Simulation summary

r2SCAN gives Ta2Ru2CN (Pm) an average of the 3 shortest interatomic distances from the Ta site of 2.127 Å.